First-principles data

ordered In0.25Al0.75P0.5As0.5 in P-4m2, Be_Al (next to 2 As and 2 P), 1 of 12 replaced
functional: HSE06
remark: doubtful: the k-mesh, or the interpolation on it, may be too coarse
net spin moment of the cell: 0.999 μB
largest spin moment on one atom: 0.120 μB

AlBaHSn in P3m1, neutral V_Ba, calculated in a cell of 36 atoms
functional: TASK
remark: doubtful: the moment doesn't fit the electron count, so bands are partly filled on this k-mesh
net spin moment of the cell: 1.5 μB
largest spin moment on one atom: 0.164 μB

SiGe in P63mc, neutral Ge vacancy (site 1 of 3), 36-atom cell
functional: LDA
remark: doubtful
net spin moment of the cell: 0.482 μB
largest spin moment on one atom: 0.079 μB

FeNiPt2 in P4/mmm, Cd_Ni, 1 of 8 replaced
functional: HSE06
remark: doubtful
net spin moment of the cell: 42.85 μB

BiKSTe in R3m, P_Te, 1 of 7 replaced
functional: r2SCAN+D4
remark: doubtful: the moment doesn't fit the electron count, so bands are partly filled on this k-mesh
net spin moment of the cell: 0.803 μB
largest spin moment on one atom: 0.079 μB

Na3MoCl6 (sodium hexachloromolybdate(III)) in P-31c, vanadium dopant on a Mo site, 1 of 4 replaced
functional: r²SCAN
net spin moment of the cell: 11 μB
largest spin moment on one atom: 2.292 μB

SSeSnZn, Br_Se in a sheet, 25% Br doping
functional: PBEsol
remark: doubtful: the moment doesn't fit the electron count, so bands are partly filled on this k-mesh
net spin moment of the cell: 0.875 μB
largest spin moment on one atom: 0.137 μB

Cs3IrO4 in I4/mmm, Rh_Ir, 1 of 4 replaced
functional: r2SCAN+rVV10
net spin moment of the cell: 8 μB
largest spin moment on one atom: 0.936 μB

α-beryllium oxide, Pt_Be, 1 of 18 replaced
functional: WC
net spin moment of the cell: 2 μB
largest spin moment on one atom: 0.865 μB

AlVO4 (aluminum vanadate) in P2/c, neutral v_O (next to 1 Al and 2 V), calculated in a cell of 24 atoms
functional: r²SCAN
net spin moment of the cell: 2 μB
largest spin moment on one atom: 0.746 μB

CdCuO4Zn2 in P3m1, F_O (next to 3 Cd and 1 Cu), 6.25% F doping
functional: HSE06
net spin moment of the cell: 3.108 μB
largest spin moment on one atom: 0.709 μB

ClHMnO in Cmc21, Zn_Mn, 1 of 8 replaced
functional: r2SCAN+rVV10
net spin moment of the cell: 5 μB
largest spin moment on one atom: 4.384 μB

alpha-nickel molybdate, W_Mo (site 1 of 2), 25% W doping
functional: PBEsol
net spin moment of the cell: 8 μB
largest spin moment on one atom: 1.532 μB

wurtzite ZnTe in P63mc, P substituting for Zn, 1 in 18
functional: PBEsol
net spin moment of the cell: 1 μB
largest spin moment on one atom: 0.414 μB

Mg2SiO4 (magnesium orthosilicate) in P-3m1, Pt_Mg (site 2 of 2), 6.25% Pt doping
functional: r²SCAN
net spin moment of the cell: 2 μB
largest spin moment on one atom: 1.300 μB

Sn3GeO8 in C222, neutral Sn vacancy (site 1 of 2), 36-atom cell
functional: SCAN+rVV10
net spin moment of the cell: 4 μB
largest spin moment on one atom: 0.683 μB

MnO2 in Fd-3m, Fe substituting for Mn, 1 in 8
functional: PBEsol
remark: not the ground state
net spin moment of the cell: 23 μB
largest spin moment on one atom: 2.582 μB

rhombohedral perovskite lanthanum aluminate, Ta_Al, 1 of 8 replaced
functional: PBEsol
net spin moment of the cell: 2 μB

In4PAs3 in P2221, Si substituting for As (site 3 of 3), 1 in 12
functional: LDA
remark: doubtful
net spin moment of the cell: 0.000 μB
largest spin moment on one atom: 0.000 μB

FeIr3Rh12 in P4/mmm
functional: PBEsol
net spin moment of the cell: 3.355 μB
largest spin moment on one atom: 2.874 μB

SnGe5 in P63mc, P substituting for Ge (site 4 of 5), 1 in 40
functional: HSE06
remark: doubtful
net spin moment of the cell: 0.500 μB
largest spin moment on one atom: 0.028 μB

trirutile Bi2MgO6, Cr_Bi, 1 of 8 replaced
functional: LDA
net spin moment of the cell: 0.926 μB
largest spin moment on one atom: 0.905 μB

ZnCr2SnO6 in R3, neutral Cr-on-Sn antisite, 40-atom cell
functional: TASK
net spin moment of the cell: 26 μB
largest spin moment on one atom: 3.093 μB

cubic perovskite cesium manganese chloride, Bi_Mn, 1 of 8 replaced
functional: r2SCAN+rVV10
net spin moment of the cell: 4 μB
largest spin moment on one atom: 4.533 μB

stannite-type Cu2HgS4Sn, As_Hg, 1 of 4 replaced
functional: r²SCAN
remark: doubtful
net spin moment of the cell: 0.194 μB
largest spin moment on one atom: 0.046 μB

Nb2ReSe8W in Pmm2, Ta_Re, 1 of 4 replaced
functional: HSE06+D3(BJ)
remark: doubtful
net spin moment of the cell: 0.001 μB

SrB4O7 (strontium tetraborate) in Pmn21, H_O (site 3 of 4), 1 of 28 replaced
functional: PBEsol
remark: doubtful: the cell isn't fully relaxed
net spin moment of the cell: 1 μB
largest spin moment on one atom: 0.173 μB

Be3Se4Zn in P-43m, Cu_Zn, 1 of 8 replaced
functional: HSE12
net spin moment of the cell: 1 μB
largest spin moment on one atom: 0.451 μB

ilmenite NiTiO3 in R-3, Mg substituting for Ti, 1 in 8
functional: PBEsol
net spin moment of the cell: 14 μB
largest spin moment on one atom: 1.465 μB

alpha-PbO2-type germanium dioxide in Pbcn, Li_Ge, 1 of 8 replaced
functional: PBEsol
net spin moment of the cell: 3 μB
largest spin moment on one atom: 0.318 μB

orthorhombic perovskite ytterbium chromite, N_O (5-fold site), 1 of 24 replaced
functional: PBEsol+SOC
remark: 4f moments left out
net spin moment of the cell: 22.99 μB
largest spin moment on one atom: 2.725 μB
largest orbital moment on one atom, in size: 0.032 μB

Br2ClIn in P1, Se_Cl (site 2 of 2), 1 of 8 replaced
functional: rVV10
net spin moment of the cell: 1 μB
largest spin moment on one atom: 0.623 μB